DFT results

Formula & Symmetry & System & Method & Remark & Result \\
\hline
Cr/1H-MoS2 monolayer with one upper-face S monovacancy (one Cr atom, no substrate) & - & - & rev-vdW-DF2 on r2SCAN+rVV10 geometries & the same calculation in r2SCAN+rVV10 missed its lab check & binding energy at the most stable site, relative to the free atom (positive = bound) 2.92 eV; E_TS − E_free atom for penetration through the sheet 0.01 eV; ΔE_min (ref. adatom on pristine sheet) -1.54 eV; transition-state energy for passing through the sheet, relative to an adatom on the pristine sheet 1.39 eV \\
low-density amorphous InGaZnO4 (5.53 g/cm³) & - & 24 Zn atoms, defect-free, quenched sample 1 & HSE06 on r2SCAN geometries & such values missed their lab check; a learned potential made the glass & absolute zinc-67 quadrupolar coupling C_Q averaged over all zinc atoms 21.9 MHz; average magnitude of C_Q(⁶⁷Zn) for the 20 Zn atoms bonded to 4 O 22.3 MHz; average magnitude of C_Q(⁶⁷Zn) for the 4 Zn atoms bonded to 5 O 19.9 MHz \\
monoclinic zirconia & P21/c & Zr-site Cu (Cu_Zr), charge -2, spin 1/2, about C1 symmetry, nucleus: Zr with 7 O at 1.99 to 2.29 Å, 3.75 Å from the atom with the most spin & hybrid DFT (HSE06) & not checked against measurements & e²qQ/h (⁹¹Zr) -31.5 MHz; η_Q 0.62 \\
dissociative electron ionisation of an isolated GaCl2(OH2) molecule into GaCl2⁺, neutral H2O and 2 outgoing electrons & - & - & r2SCAN-D4//ωB97X-D3(BJ) & not checked against measurements & thermochemical threshold at 0 K 8.90 eV \\
Al(acac)(CH3)2 adsorbed on Ni(111) & - & acac: acetylacetonate & r2SCAN+rVV10//rev-vdW-DF2 & the same calculation in rev-vdW-DF2 missed its lab check; some starts fell apart, so it may be short-lived & adsorption energy, with more negative values meaning stronger binding -1.90 eV; E_f (vs. Al(s), CH4(g), H2O(g), H2(g)) 3.47 eV \\
gas-phase dissociative electron attachment e⁻ + WMe → W⁻ + CH3 & - & - & B2GP-PLYP-D3(BJ)//ωB97X-D3(BJ) & not checked against measurements & thermochemical threshold at 0 K 1.74 eV \\
free-standing Hf0.5Zr0.5O2 slab (parent phase: monoclinic P21/c, orientation: (001), cation layers: 8) & - & Hf and Zr in alternate planes, bare & one-shot HSE06 on r2SCAN+rVV10 orbitals and geometries & not checked against measurements; the k-mesh can miss a band edge & electron affinity (EA) from the bulk conduction band minimum, higher-vacuum-level face 2.97 eV; χ (bulk CBM, lower-E_vac side) 2.80 eV \\
substitutional Cl on the O site in amorphous In-Ga-O (In:Ga = 3:1) & - & at an O site originally bonded to In at 2.06 Å, In at 2.07 Å, In at 2.10 Å, Fermi level at the conduction band minimum, against ½Cl2 and ½O2 & HSE06 (relaxed in HSE06) & a learned potential made the glass; not checked against measurements; one site in one model & defect formation energy E^f[X^q] for q = +1 1.41 eV \\
a-ZrSiO4 & - & reaction Zr-O + H2O → Zr-OH + H-O of one molecule with one Zr-O bond, at one 2.09 Å bond picked for a low transition state, with the attacked Zr bonded to 5 O, and the leaving O to 3 Zr at angles of 98° and 149° to the bond, with the molecule beside it, before it reacts & r2SCAN+rVV10 & a learned potential made the glass; other bonds change too & net charge on the attacked Zr by Bader partitioning 2.66 e; Bader charge on the leaving O atom -1.31 e; net Bader charge on the reacting molecule's O -1.34 e; net atomic charge of the transferred H from Bader analysis 0.66 e \\
SiO2 glass with six Si atoms per OH group (represented by Si36O75H6) & - & reaction Si-O + H2O → Si-OH + H-O of one molecule with one Si-O bond, at one 1.64 Å bond picked for a low transition state, with the attacked Si bonded to 4 O, and the leaving O to 2 Si at an angle of 120° to the bond & r2SCAN+rVV10 & the glass is a bond-switching model & ZPE(pre-reaction complex) − ZPE(free molecule) − ZPE(empty glass) 0.08 eV; zero-point energy correction to the transition-state energy relative to the free gas and the empty glass 0.00 eV; zero-point vibrational energy correction to the reaction energy (isolated molecule and bare glass as reactants) 0.11 eV \\
N-vacancy defect near the interface between SiO2 and GaN(1-100) & - & 1.8 Å into the GaN from interface 2, at a site bonded to 4 Ga, Fermi level at the VBM of GaN, against N2 molecules & DFT (r2SCAN) & one site in one model; not converged with the cell's size; not checked against measurements & E^f (q = -2) 10.15 eV \\
silicon-I & - & Pt substitutional (Pt_Si), charge +1, 1 unpaired electron & DFT (r2SCAN) & rough, as its electronic state depends on the k-points & on-site force constant of Pt along the softest direction 12.9 eV/Å²; on-site force constant of Pt along the intermediate principal axis 12.9 eV/Å²; on-site force constant of Pt along the stiffest direction 14.9 eV/Å² \\
bulk crystalline ZnF2 & P42/mnm & etch reaction ZnF2(s) + 2 H(Me2amd)(g) → Zn(Me2amd)2(g) + 2 HF(g) (Me2amd = N,N'-dimethylacetamidinate) & RPBE//r2SCAN+rVV10 & only r2SCAN+rVV10 has a lab check's verdict & energy of the overall reaction per atom removed 1.60 eV \\
Mo(321) with adsorbed CHCHO & - & - & RPBE//rev-vdW-DF2 & the same calculation in rev-vdW-DF2 missed its lab check & E_form (ref. CH4(g), H2O(g), H2(g)) 1.73 eV \\
amorphous mixed oxide of indium, gallium and zinc in the atomic proportions 1:3:6 & - & O atom (bonded to 1 Ga and 2 Zn; 3.16 Å from the defect) at an O vacancy (charge 0; the missing O was bonded to 1 In, 2 Ga and 1 Zn; nearest metals Ga at 1.7 Å, Ga at 1.7 Å, Zn at 1.8 Å, In at 2.7 Å and Ga at 3.2 Å) & DFT (r2SCAN) & such values missed their lab check; a learned potential made the glass & C_Q(¹⁷O) 5.38 MHz; asymmetry parameter η of the electric field gradient tensor 0.82 \\
gaseous ClO2F & - & name: fluorodioxochlorine & ωB97M-V without VV10//ωB97X-D3(BJ) & not checked against measurements & electronic contribution to the mean static polarizability 4.19 Å3 \\
a-HfO2 with a surface OH coverage of 6.7 per nm² & - & reaction PhSH → SPh* + H* (by S-H scission; PhSH = benzenethiol), 1.19 nm² cell, gas at 10 Pa & transition-state theory on r2SCAN+rVV10 & this method missed its lab check on sticking probabilities; one patch of a glass that a learned potential made; with estimated vibrations & log10 of the prefactor of the reaction from the adsorbed state in s⁻¹ at 250 °C 12.6; base-10 logarithm of the unimolecular rate constant from the adsorbed state in s⁻¹ at 250 °C 12.4 \\
interstitial O in a stack of monoclinic HfO2(010) between TiN(001) electrodes with 7.5 more O per nm² & - & in the electrode's outer plane at interface 1, 9.4×10¹³ per cm² & DFT (PBEsol) & one site in one model; the defect moves or rebonds away from this site & QTAIM atomic charge of O -1.23 e \\
diamond (carbon) & - & Be substitutional (Be_C), net spin 1 μB at charge -1 and 0 μB at charge -2 & DD-r2SCAN & such values missed their lab check & energy released on relaxing charge state -1 from the equilibrium geometry of charge state -2 to its own 0.33 eV; Huang–Rhys S of the final charge state -1 after a vertical transition at the geometry of charge state -2 3.1; effective phonon energy at charge -1, -1/-2 configuration coordinate 107 meV; energy released on relaxing charge state -2 from the equilibrium geometry of charge state -1 to its own 0.39 eV; Huang–Rhys S of the final charge state -2 after a vertical transition at the geometry of charge state -1 2.9; effective phonon energy at charge -2, -1/-2 configuration coordinate 132 meV \\
reactant complex of the gas-phase ligand exchange AlH(CH3)2 + SiH3N(CH3)2 → AlH(N(CH3)2)(CH3) + SiH3CH3 & - & singlet & r2SCAN-D4//ωB97X-D3(BJ) & not checked against measurements & relative enthalpy at 298 K (vs. separated reactants) -101.1 kJ/mol \\
beta-gallium oxide & C2/m & Ga vacancy defect (Vac_Ga), charge 0, spin 1/2, on the Ga site with 4 O at a mean 1.84 Å, about C1 symmetry, nucleus: O with 3 Ga at 1.84 to 1.92 Å, 2.56 Å from the atom with the most spin & r2SCAN on HSE06 geometries & this charge is never the stable one & e²qQ/h for ¹⁷O 6.74 MHz; net unpaired spin inside the atomic Voronoi polyhedron 0.018 electrons \\
a shorted capacitor of polar (Pca21) Hf0.5Zr0.5O2 (111) between Ru(0001) electrodes & - & 6 cation planes thick, ordered alloy, hcp Ru strained to fit the film, abrupt single-domain model, polarization counted from cubic fluorite, with 1/4 O removed for each outermost cation at its top interface, polarized toward the top interface & PBEsol on r2SCAN+rVV10 geometries & the same calculation in HSE06 missed its lab check & electron barrier height for polarization directed away from the interface 1.53 eV; electron injection barrier at the electrode to which the polarization points 1.59 eV; φ_Bp at the interface where P points from the electrode into the film 2.48 eV; φ_Bp at the interface where P points from the film into the electrode 2.42 eV \\
substitutional F at the O site in a-InGaZnO with In:Ga:Zn = 2:1:1 & - & at an O site originally bonded to Zn at 1.97 Å, In at 2.16 Å, In at 2.18 Å, In at 2.26 Å & HISS & a learned potential made the glass; not checked against measurements; one site in one model & reaction energy for filling the oxygen vacancy with ½F2 (charge state 0 → +1, Fermi level at the CBM, negative if favorable) -4.94 eV; reaction energy for filling the oxygen vacancy with ½F2 (charge state +2 → +1, Fermi level at the CBM, negative if favorable) -5.22 eV \\
gaseous CH2=CMeCOOMe & - & name: methyl methacrylate & PBE0-D3(BJ)//ωB97X-D3(BJ) & this method's mean absolute error is over its lab check's limit; the ion is at best metastable & electron affinity E(optimized neutral) − E(optimized anion) -0.02 eV \\
silicon vacancy (V_Si) in the vicinity of the Si(001)-Si3N4 interface & - & 1.1 Å into the Si from interface 2, at a site bonded to 2 N + 2 Si & hybrid DFT (HSE06) & one site in one model; one charge is only metastable; includes a wider rearrangement of the stack; not converged with the cell's size; this method missed its lab check & thermodynamic charge-state transition energy (+1/0) measured from the valence band top of amorphous Si3N4 0.88 eV; (+1/0) charge transition level below the CBM of amorphous Si3N4 3.56 eV \\
a-Al2O3 with a surface OH coverage of 7.2 per nm² & - & MoOCl4 adsorbed on a full inhibitor layer of acetic acid (bound by AcOH + OH* → C2H3O2* + H2O; 5.4 per nm²), less one molecule per cell,, 1.11 nm² cell & HSE06-D3(BJ)//r2SCAN+rVV10 & not checked against measurements; includes a rearrangement of the surface; one patch of a glass that a learned potential made; the reference layer relaxed to a lower form; the slab has a lower form & adsorption energy for molecular (undissociated) adsorption, negative if favorable -1.03 eV \\
(N2)_i in amorphous In–Ga–Zn–O (In:Ga:Zn = 4:2:3) & - & at a site beside a void where it rests at charge 0 as an N2 molecule, with N bonded to no metal, and N bonded to no metal, Fermi level at the conduction band minimum, against N2 gas & DD-PBE0 & a learned potential made the glass; not checked against measurements; without dispersion; one site in one model & defect formation energy E^f[X^q] for q = 0 1.26 eV \\
bare W(110) & - & reaction HfCpCl3 → C5H4Cl3Hf* + H* (by C-H scission; HfCpCl3 = trichloro(cyclopentadienyl)hafnium) at a full inhibitor layer of acetic acid (bound by AcOH → C2H3O2* + ½ H2; 7.4 per nm²), less one molecule per cell,, 1.48 nm² cell, gas at 10 Pa & transition-state theory on rev-vdW-DF2//r2SCAN+rVV10 & not checked against measurements; from a constrained structure, not a true saddle; with estimated vibrations & base-10 logarithm of the unimolecular rate constant from the adsorbed state in s⁻¹ at 250 °C -24.8 \\
4H-silicon carbide & P63mc & interstitial F complexed with interstitial O (F_i–O_i), in its lowest form at each charge & hybrid DFT (HSE06) & not checked against measurements & relaxation volume in charge state +1 with the Fermi level at the valence band maximum 16.4 Å3; V_rel (q = +1, E_F = CBM) 16.8 Å3; gradient of formation energy against tensile biaxial strain, (001) plane, charge +1, p-type limit (E_F at VBM) -445 meV/%; minimum ∂E_form/∂ε over orientations, uniaxial tension along [100] with lateral relaxation, charge state +1, Fermi level at E_v -204 meV/%; max. dE_f/dε over orientations (uniaxial stress ∥ [100], tensile ε > 0, q = +1, E_F = E_VBM) -120 meV/% \\
hydrogen interstitial near the heterointerface of an amorphous Al2O3 film on amorphous InGa3Zn2O8 & - & 0.6 Å into the amorphous Al2O3 from interface 1, bonded to 1 O at charge +1, bonded to 2 O at charge -1, Fermi level at the VBM of amorphous InGa3Zn2O8, against H2 molecules & hybrid DFT (HSE06) & one site in one model; the H stays a proton, with its electrons on the stack's own atoms; not checked against measurements & E^f (q = 0) 1.90 eV; E^f (q = -1) 3.90 eV \\
bond scission in SiH3* yielding SiH2* + H* on Si-terminated TiSi(210) (axes chosen so that b < c < a) & - & - & rev-vdW-DF2 & this method missed its lab check & activation energy from the adsorbed reactant 0.23 eV \\
α-AlF3(01-12) with an added AlF3 monomer & - & reaction AlBr2* + F* + HBr(g) → AlBr3* + HF(g) at the added Al atom (originally bonded to 5 F), 1.92 nm² cell & RPBE//r2SCAN+rVV10 & not checked against measurements; a state may be metastable & ΔE of ligand uptake 0.56 eV \\